First-principles data

Within r2SCAN + T-matrix, a fluorine interstitial defect in 3C-SiC (space group #216) (charge state -1) (remark: not checked against measurements; the defect's scattering is probably a little low; a charged defect's resonance can depend on the cell's size) is found to have a lowest resonant phonon-scattering frequency, sharp or broad, from the scattering phase shifts of 13 THz.